First-principles data

formula & symmetry & case & functional & remark & result \\
\hline
trigonal MoBr$_6$ & P$\bar{3}$1m, #162 & at 3 GPa & r2SCAN+D3(BJ) & - & lowest Γ-point phonon frequency excluding acoustic modes (imaginary reported as negative) 65.18 cm-1 \\
tetragonal CsIF & I4/mmm, #139 & - & DFT-HSE06 & - & ΔE$_f$ -1.9 eV/atom \\
tetragonal Rh$_3$HfTi$_2$ & P4/mmm, #123 & - & SevenNet-l3i5 (machine-learned potential) & - & lowest Γ-point phonon frequency excluding acoustic modes (imaginary reported as negative) -30.15 cm-1 \\
hexagonal Co$_3$SnGe$_2$ & P6/mmm, #191 & - & PBEsol+DMFT & - & largest screened d-shell local moment in the paramagnetic phase 0.067 μ_B; max. d-shell μ$_{inst}$ 1.365 μ_B; quasi-particle mass in units of the bare band mass 1.257 \\
SrCaMgAsP & Cmc21 & - & DFT-PBEsol & - & ΔE$_f$ -1.1 eV/atom \\
tetragonal MnCu$_2$I$_4$ & I$\bar{4}$2m, #121 & on the lattice of Cu2CoI4 & DFT-PBEsol & - & total magnetic moment per atom 0.0 μ_B/atom \\
orthorhombic Cu$_3$Sr$_2$O$_5$ & Cmmm, #65 & - & DFT-HSE06 & - & cell volume per atom 13 Å³/atom \\
Ba2Ga2TaNbO10 & P-1 & +2.4% biaxial strain in the (001) plane & DFT-PBEsol & - & static dielectric constant κ 28 \\
rhombohedral VSe$_2$ & R3m, #160 & at 4 GPa & rVV10 & - & cell volume per atom 19 Å³/atom \\
MgZn5S3Se3 & P3m1 & - & DFT-PBEsol & - & elastic-constant Debye temperature T$_D$ 294.0 K \\
rhombohedral CdCaSe$_2$ & R$\bar{3}$m, #166 & - & DFT-r2SCAN & - & ΔE$_f$ -1.5 eV/atom \\
rhombohedral InCsBr$_2$ & R$\bar{3}$m, #166 & - & B1WC & - & cell volume per atom 40 Å³/atom \\
NaLiZrSe3 & C2/m & -0.8% biaxial strain in the (001) plane & DFT-HSE06 & - & theoretical E$_g$ (direct) 2.088 eV; strain energy E$_s$ 0.861 meV atom⁻¹; average in-plane stress (tensile positive) -0.779 GPa \\
rhombohedral Al$_3$Cu$_3$Ag$_2$ & R32, #155 & on the lattice of Ag2Zn3Al3 & DFT-PBEsol & - & theoretical E$_{gap}$ 0.0 eV \\
Co3ZnAl2 & P4/mmm & - & DFT-PBEsol & - & N(E) within ~0.2 eV of E$_F$ 0.369 states/eV per atom; G$_{Hill}$ 117.1 GPa; VRH Young's modulus 291.9 GPa; elastic stiffness coefficient c$_{11}$ 302.3 GPa; elastic stiffness coefficient c$_{12}$ 136.2 GPa; elastic stiffness coefficient c$_{13}$ 139.4 GPa \\
rhombohedral BaFrF$_3$ & R3c, #161 & - & DFT-r2SCAN & - & ΔE$_f$ -3.6 eV/atom \\
hexagonal AlHf$_4$PC$_2$ & P$\bar{6}$m2, #187 & on the lattice of Hf4InPC2 & PET-MAD-S 1.6 (machine-learned potential) & without LO-TO splitting & highest-frequency Γ mode without LO–TO splitting 543 cm-1 \\
trigonal V$_6$N & P$\bar{3}$1m, #162 & on the lattice of Ti6N & r2SCAN-L & - & N(E) within ~0.2 eV of E$_F$ 1.722 states/eV per atom \\
MgAlIn2 & I-4m2 & +1.5% biaxial strain in the (001) plane & DFT-r2SCAN & - & lowest Γ-point phonon frequency excluding acoustic modes (imaginary reported as negative) 83.96 cm-1 \\
orthorhombic BAl$_4$As$_4$Sb & Imm2, #44 & - & evGW0@r2SCAN & - & theoretical E$_{gap}$ 1.3 eV \\
CuAgAl2C2O2Cl8 & P1 & +0.75% uniaxial strain along [010] & rVV10 & - & lowest Γ-point phonon frequency excluding acoustic modes (imaginary reported as negative) 26.95 cm-1 \\
trigonal Al$_2$GaP$_2$As & P3m1, #156 & +2.25% biaxial strain in the (0001) plane & M06-SX & - & theoretical E$_g$ (direct) 2.173 eV \\
orthorhombic ordered W$_{1.5}$Mo$_{3.5}$Ta & Immm, #71 & - & DFT-PBEsol & - & ΔE$_f$ -0.1 eV/atom \\
V2SSe2Te & P3m1 & - & r2SCAN+rVV10+SOC & - & total magnetic moment per atom 0.4 μ_B/atom \\
HfTa2S5Se & P3m1 & - & rVV10 & - & ΔE$_f$ -1.2 eV/atom \\
rhombohedral K$_3$Rb$_3$TeS$_2$Se$_3$ & R3, #146 & +0.75% uniaxial strain along [1-100] & DFT-HSE06 & without LO-TO splitting & highest-frequency Γ mode without LO–TO splitting 373 cm-1 \\
tetragonal Sn$_2$Au$_2$Ba & I4/mmm, #139 & on the lattice of BaAu2Ga2 & DFT-r2SCAN & - & avg. NN distance r$_{NN}$ 2.839 Å; average Sn-site bond length (4 nearest neighbors) 2.708 Å \\
MgTiRuIr & F-43m & -1% biaxial strain in the (111) plane & DFT-HSE06 & - & N(E) within ~0.2 eV of E$_F$ 0.482 states/eV per atom; mean Fermi speed 6.138 10⁵ m/s; strain energy E$_s$ 3.178 meV atom⁻¹; average in-plane stress (tensile positive) -3.536 GPa \\
rhombohedral ordered InP$_{0.5}$As$_{0.5}$ & R3m, #160 & - & N12 & without LO-TO splitting & highest-frequency Γ mode without LO–TO splitting 328 cm-1 \\
tetragonal AuRb$_2$H$_5$ & I4mm, #107 & - & DFT-PBEsol & - & lowest Γ-point phonon frequency excluding acoustic modes (imaginary reported as negative) 61.47 cm-1 \\
tetragonal Co$_4$Cr & I4/m, #87 & - & LDA (VWN) & doubtful & N(E) within ~0.4 eV of E$_F$ 1.511 states/eV per atom; spin polarization ratio near the Fermi energy -29.14 %; maximum local spin moment 1.226 μ_B \\
tetragonal Mg$_4$BaGe$_3$ & P4/mmm, #123 & - & DFT-HSE06 & - & theoretical E$_{gap}$ 0.0 eV \\